| formula | space group | system | method | remark | result |
|---|---|---|---|---|---|
| baddeleyite-type hafnium(IV) oxide | - | Mg_Hf, 1 out of 8 | PBEsol+SOC | - | total magnetic moment per cell 1.999 Bohr magnetons; maximum local spin moment 0.437 Bohr magnetons; largest single-atom μ_orb (magnitude) 0.001 Bohr magnetons |
| MnPd4 | I4/m | - | HSE06 | not the ground state; doubtful: it includes the strain energy of another functional's geometry | heat of formation -0.44 eV/atom |
| Mo2CoB2 | - | thin (100)-oriented layer, ~11 Å thick, outermost Co replaced by Rh | HSE06 | - | DOS near EF (about ±0.2 eV) 0.465 states/eV per atom |
| Eu2O2S(10-11) surface | P-3m1 | d_slab = 8.9 Å | PBEsol | - | net spin moment 2.40 Bohr magnetons per atom |
| SrI2 | R-3m | sheet, 3 layers | MACE-MPA-0+D3(BJ) (machine-learned potential) | - | energy of cleavage 0.17 J/m2 |
| PtCu3Al | R3m | neutral Va_Cu (next to 3 Al, 6 Cu and 3 Pt), 35-site supercell | WC | - | DOS near EF (about ±0.4 eV) 0.396 states/eV per atom |
| Ba2Ag4SnGe3 | P-4m2 | - | PBEsol | - | DOS near EF (about ±0.4 eV) 0.474 states/eV per atom |
| Ga4Al6P5Sb5 | P1 | - | HSE06 | - | calculated widest DOS gap near the Fermi level EF 0.667 eV; calculated energy separation between the highest filled and lowest empty states 0.667 eV |
| α-Cu3V2O8 | P-1 | (001) surface, 18.2 Å film | r²SCAN | - | E_surf 0.60 J/m2 |
| GeI2 (germanium(II) iodide) | P63mc | two-dimensional crystal, 4 monolayers | r2SCAN+rVV10 | - | conduction band minimum below the vacuum level 3.69 eV |
| RuCo2PtAl4(11-20) surface | R-3m | d_slab = 4.1 Å | PBEsol | - | workfunction 4.80 eV |
| Ta5S8 | C2/m | - | PET-OMat-S (machine-learned potential) | - | heat of formation -1.00 eV/atom |